First-principles data

We ran PBEsol ΔSCF on r2SCAN+rVV10 geometries on a C atom (bonded to 3 H and N; C-N 1.50 Å) of intact adsorbed Hf(NEtMe)4 on dried amorphous SiO2, with strained, exposed Si and 1.4 free OH per nm² (coverage 0.69 per nm²) (remark: its lab check passed, but had no case like this; one small patch, and a learned potential made the glass; the surface is metastable, as it has a lower form; at best metastable, as a reacted form is lower) and found that its C 1s XPS peak position on a binding-energy scale zeroed at the adsorbate-free surface's vacuum level and calibrated with one measured line is 291.53 eV.